| Formula | Space group | Case | Theory | Vacuum work function [eV] |
|---|---|---|---|---|
| OsPt4 | No. 166 | (10-11) facet, 4.8 Å film | DFT (r2SCAN) | 5.60 |
| WMo | No. 74 | (010) facet, 6.7 Å film | DFT (PBEsol) | 4.84 |
| TiGeSi | No. 15 | (001) facet, 8.6 Å film | DFT (PBEsol) | 3.94 |
| TiIrSi2 | No. 31 | (100) facet, 7.8 Å film | DFT (PBEsol) | 4.76 |